scalar-relativistic PBE0 run on free pair of neutral sodium atoms, lowest state found, E(AB) − E(A) − E(B) (remark: not checked against measurements) finished: interatomic potential at 0.35 Å = 846.2 eV, interatomic potential at 0.4 Å = 597.8 eV, interatomic potential at 0.45 Å = 435.2 eV, interatomic potential at 0.5 Å = 326.5 eV, interatomic potential at 0.6 Å = 201.9 eV, interatomic potential at 0.7 Å = 140.6 eV
scalar-relativistic PBE0 run on pair of neutral As and Tc atoms in vacuum, lowest state found, E(AB) − E(A) − E(B) (remark: not checked against measurements) finished: interatomic potential at 2.2 Å = -2.668 eV
scalar-relativistic ωB97M-V run on pair of neutral Si and Sc atoms in vacuum, lowest state found, E(AB) − E(A) − E(B) (remark: not checked against measurements) finished: interatomic potential at 0.45 Å = 910.1 eV, interatomic potential at 0.5 Å = 676.4 eV, interatomic potential at 0.6 Å = 404.0 eV, interatomic potential at 0.7 Å = 263.2 eV, interatomic potential at 0.8 Å = 178.9 eV, interatomic potential at 0.9 Å = 118.3 eV
scalar-relativistic ωB97M-V run on pair of neutral H and Y atoms in vacuum, lowest state found, E(AB) − E(A) − E(B) (remark: not checked against measurements) finished: interatomic potential at 0.25 Å = 516.3 eV, interatomic potential at 0.3 Å = 355.8 eV, interatomic potential at 0.35 Å = 257.9 eV, interatomic potential at 0.4 Å = 192.3 eV, interatomic potential at 0.45 Å = 145.2 eV, interatomic potential at 0.5 Å = 110.4 eV
scalar-relativistic PBE0 run on free pair of neutral fluorine atoms, lowest state found, E(AB) − E(A) − E(B) (remark: not checked against measurements) finished: interatomic potential at 0.3 Å = 861.3 eV, interatomic potential at 0.35 Å = 596.1 eV, interatomic potential at 0.4 Å = 417.2 eV, interatomic potential at 0.45 Å = 294.8 eV, interatomic potential at 0.5 Å = 210.5 eV, interatomic potential at 0.6 Å = 108.9 eV
scalar-relativistic LDA run on pair of neutral Kr and Au atoms in vacuum, lowest state found, E(AB) − E(A) − E(B) (remark: not checked against measurements) finished: interatomic potential at 2.4 Å = -0.008 eV, interatomic potential at 2.6 Å = -0.203 eV, interatomic potential at 2.8 Å = -0.240 eV, interatomic potential at 3 Å = -0.220 eV
scalar-relativistic PBE0 run on pair of neutral Sc and Rh atoms in vacuum, lowest state found, E(AB) − E(A) − E(B) (remark: not checked against measurements) finished: interatomic potential at 1.2 Å = 34.85 eV, interatomic potential at 1.3 Å = 18.61 eV, interatomic potential at 1.4 Å = 8.562 eV, interatomic potential at 1.5 Å = 2.502 eV, interatomic potential at 1.6 Å = -1.024 eV, interatomic potential at 1.8 Å = -3.936 eV
scalar-relativistic MP2 run on pair of neutral C and Cd atoms in vacuum, lowest state found, E(AB) − E(A) − E(B) (remark: not checked against measurements) finished: interatomic potential at 1 Å = 44.78 eV, interatomic potential at 1.1 Å = 28.63 eV, interatomic potential at 1.2 Å = 18.27 eV, interatomic potential at 1.3 Å = 11.59 eV, interatomic potential at 1.4 Å = 6.968 eV, interatomic potential at 1.5 Å = 3.929 eV
scalar-relativistic CCSD(T) run on pair of neutral He and Se atoms in vacuum, lowest state found, E(AB) − E(A) − E(B) (remark: not checked against measurements) finished: interatomic potential at 1.3 Å = 3.405 eV, interatomic potential at 1.4 Å = 2.548 eV, interatomic potential at 1.5 Å = 2.049 eV, interatomic potential at 1.6 Å = 1.754 eV, interatomic potential at 1.8 Å = 1.458 eV, interatomic potential at 2 Å = 0.765 eV
scalar-relativistic PBE0 run on an isolated pair of neutral N and Sn atoms, lowest electronic state found, relative to the separate atoms (remark: not checked against measurements) finished: interatomic potential at 1.6 Å = -0.961 eV, interatomic potential at 1.8 Å = -2.493 eV
scalar-relativistic ωB97M-V run on an isolated pair of neutral Ti and Ba atoms, lowest electronic state found, relative to the separate atoms (remark: not checked against measurements) finished: interatomic potential at 2.2 Å = 1.457 eV, interatomic potential at 2.4 Å = 0.598 eV, interatomic potential at 2.6 Å = 0.240 eV
scalar-relativistic PBE0 run on pair of neutral Zr and In atoms in vacuum, lowest state found, E(AB) − E(A) − E(B) (remark: not checked against measurements) finished: interatomic potential at 1.3 Å = 66.99 eV, interatomic potential at 1.4 Å = 45.72 eV, interatomic potential at 1.5 Å = 31.19 eV, interatomic potential at 1.6 Å = 21.15 eV, interatomic potential at 1.8 Å = 9.354 eV, interatomic potential at 2 Å = 3.628 eV
scalar-relativistic LDA run on pair of neutral Cu and Bi atoms in vacuum, lowest state found, E(AB) − E(A) − E(B) (remark: not checked against measurements) finished: interatomic potential at 0.35 Å = 8405.3 eV, interatomic potential at 0.4 Å = 5778.1 eV, interatomic potential at 0.45 Å = 4092.0 eV, interatomic potential at 0.5 Å = 2935.5 eV, interatomic potential at 0.6 Å = 1547.6 eV, interatomic potential at 0.7 Å = 867.4 eV
scalar-relativistic MP2 run on an isolated pair of neutral Co and Tl atoms, lowest electronic state found, relative to the separate atoms (remark: not checked against measurements; lacks spin-orbit coupling, which matters here; less sure, as one determinant describes the pair poorly) finished: interatomic potential at 1.3 Å = 50.05 eV, interatomic potential at 1.4 Å = 31.38 eV
scalar-relativistic r2SCAN run on pair of neutral Al and Zr atoms in vacuum, lowest state found, E(AB) − E(A) − E(B) (remark: not checked against measurements; r2SCAN's free Zr atom has a configuration that isn't the lowest in CCSD(T)) finished: interatomic potential at 1.5 Å = 13.33 eV, interatomic potential at 1.6 Å = 8.694 eV, interatomic potential at 1.8 Å = 3.280 eV, interatomic potential at 2 Å = 0.659 eV, interatomic potential at 2.2 Å = -1.045 eV, interatomic potential at 2.4 Å = -1.835 eV
scalar-relativistic ωB97M-V run on an isolated pair of neutral Ar and Pb atoms, lowest electronic state found, relative to the separate atoms (remark: not checked against measurements) finished: interatomic potential at 0.3 Å = 8550.6 eV, interatomic potential at 0.35 Å = 5775.3 eV, interatomic potential at 0.4 Å = 4012.4 eV, interatomic potential at 0.45 Å = 2857.8 eV, interatomic potential at 0.5 Å = 2090.3 eV, interatomic potential at 0.6 Å = 1198.2 eV